[rev-vdW-DF2] NH2NH adsorbed on Mo(110) already carrying 7.1 NH adsorbates per square nanometre, surface cell area 1.12 nm² (remark: the layer rearranges into a lower form than its reference; the layer has a lower arrangement that the search missed; the search may have missed a lower arrangement of the layer): d_min(N–Mo), adsorbate N to surface Mo = 2.17 Å, intramolecular N–H bond length of the adsorbed species = 1.03 Å, N-N bond length of the adsorbed species = 1.45 Å